Calculated properties

DFT-r2SCAN run on Ti2GaN (Cmcm), (150) surface finished: work function = 3.68 eV
DFT-r2SCAN run on W₂CoGa intermetallic (#129), (001) surface finished: work function = 4.55 eV
DFT-r2SCAN run on Tm₂InSi₂ (thulium indium silicide) (#127), (210) surface finished: work function = 4.06 eV
r²SCAN+rVV10 run on D022 VAl₃(111) surface finished: work function = 4.31 eV
DFT-r2SCAN run on Mg₃Ni₂ intermetallic (#11), (100) surface, NM calculation finished: work function = 3.26 eV
DFT-r2SCAN run on PdSn₂ intermetallic (#64), (110) surface finished: work function = 4.46 eV
DFT-r2SCAN run on MnFe₂B (manganese iron boride) (#62), (110) surface finished: work function = 4.51 eV
DFT-r2SCAN run on Ca₃ZnO (calcium zinc oxide) (#221), (110) surface finished: work function = 2.66 eV
DFT-r2SCAN run on AgAu₄ intermetallic (#87), (121) surface finished: work function = 5.00 eV
DFT-r2SCAN run on Ho3Pt2 (P4/mbm), (310) surface finished: work function = 3.29 eV
r²SCAN+rVV10 run on NiAs-type PtBi(112̄0) surface finished: work function = 4.43 eV
DFT-r2SCAN run on HfPd₃ intermetallic (#194), (0001) surface finished: work function = 4.72 eV
DFT-r2SCAN run on Pd₈InB (palladium indium boride) (#148), (011̄2) surface finished: work function = 4.48 eV
DFT-r2SCAN run on Mn₃Fe₂Ge₃ (manganese iron germanide) (#193), (101̄0) surface finished: work function = 4.97 eV
DFT-r2SCAN run on ZrTi₂N₃ (zirconium titanium nitride) (#164), (101̄2) surface finished: work function = 2.50 eV
DFT-r2SCAN run on Y₅GaS₄ (yttrium gallium sulfide) (#87), (310) surface finished: work function = 2.84 eV
DFT-r2SCAN run on Sc2HfGe3 (Cmcm), (010) surface finished: work function = 3.10 eV
DFT-r2SCAN run on NiAlSi (nickel aluminum silicide) (#166), (011̄2) surface, NM calculation finished: work function = 4.79 eV
DFT-r2SCAN run on Sc₂VRe₃ intermetallic (#166), (0001) surface finished: work function = 2.66 eV
DFT-r2SCAN run on Mo₂FeB₂ (molybdenum iron boride) (#127), (211) surface finished: work function = 4.48 eV
DFT-r2SCAN run on HfTaSi (hafnium tantalum silicide) (#62), (101) surface finished: work function = 4.06 eV
DFT-r2SCAN run on MgPd₄ intermetallic (#65), (151) surface finished: work function = 4.72 eV
DFT-r2SCAN run on fluorite-type PtGa₂(111) surface (#225) finished: work function = 4.33 eV
DFT-r2SCAN run on SrRh₂P₄ (strontium rhodium phosphide) (#139), (321) surface finished: work function = 4.02 eV
DFT-r2SCAN run on TaW2Pd (P42/mmc), (102) surface finished: work function = 4.50 eV
DFT-r2SCAN run on TiTaAuN (titanium tantalum gold nitride) (#164), (0001) surface finished: work function = 4.21 eV
r²SCAN+D4 run on ZrTe₃ (zirconium telluride) (#11), (001) surface finished: work function = 4.97 eV
DFT-r2SCAN run on LaZr₂N₃ (lanthanum zirconium nitride) (#164), (011̄2) surface finished: work function = 1.83 eV
DFT-r2SCAN run on Hf₃NiPt₂ intermetallic (#15), (310) surface, NM calculation finished: work function = 4.12 eV
DFT-r2SCAN run on L10 FeNi(101) surface finished: work function = 4.90 eV
DFT-r2SCAN run on Mg2Ni3Ga (R-3m), (11-23) surface, no spin finished: work function = 4.14 eV
DFT-r2SCAN run on Ti₃Pt intermetallic (#223), (110) surface finished: work function = 3.79 eV